DFT results

With r2SCAN+rVV10, we obtain for a surface Al atom (bonded to 6 Ru and 3 Al, and to N of the adsorbate; level with the adsorbate-free surface's top heavy atom) beside adsorbed atomic N on bare RuAl(110) (coverage 1.00 per nm²) a minimum bond distance r<sub>min</sub>(Al–Ru) of 2.50 angstrom, a d<sub>max</sub>(Al–Ru) of 2.69 angstrom, a smallest bonded Al–Al distance of 2.88 angstrom, a maximum bond distance r<sub>max</sub>(Al–Al) of 3.00 angstrom and an Al–N bond length to the adsorbate of 2.02 angstrom.